Formula & System & Theory & Remark & Energy of the transition state less that on the clean surface, both relative to the gas [eV] \\
\hline
HCOOH* → HCO* + OH* elementary step on ruthenium (0001) with 1.3 1,3-cyclohexadiene molecules per square nanometre & 1.59 nm² cell, chd: 1,3-cyclohexadiene & RPBE//rev-vdW-DF2 & the search may have missed a lower arrangement of the layer; the clean surface's cell may differ in width & 0.11 \\
Mo(acac)3* -> Mo(CH3C(O)CC(CH3)O)(acac)2* + H* on Mo(110), Zn precoverage 14.3 per nm² & 1.75 nm² cell, acac: acetylacetonate & r2SCAN+rVV10//rev-vdW-DF2 & the same calculation in rev-vdW-DF2 missed its lab check on clean surfaces' barriers; the clean surface was searched harder than the layer; it binds differently on the clean surface & 7.72 \\
reaction Rh(hfac)(CO)2* → Rh(hfac)(CO)* + CO* on Rh(211) precovered with 10.1 H per nm² & 1.78 nm² cell, hfac: hexafluoroacetylacetonate & optB88-vdW//rev-vdW-DF2 & the same calculation in rev-vdW-DF2 missed its lab check on clean surfaces' barriers; it binds differently on the clean surface & 1.02 \\
reaction Ir(EtCp)(chd)* → Ir(cyclo[C(CHCH3)CHCHCHCH])(chd)* + H* on Ir(211) precovered with 1.6 (EtCp) per nm² & 1.82 nm² cell, chd: 1,3-cyclohexadiene & optB88-vdW//rev-vdW-DF2 & the same calculation in rev-vdW-DF2 missed its lab check on clean surfaces' barriers; it binds differently on the clean surface; the clean surface's value is doubtful & 2.50 \\